Computed values

Task: estimate the DFT (r2SCAN) result for a dilute Ge solute in CuSi (space group Immm, #71).
Answer: heat of solution of Ge on Si's site 0.23 eV, heat of solution of Ge on Si's site at saturation 0.23 eV and change of volume by one atom of Ge on Si's site 3.0 Å³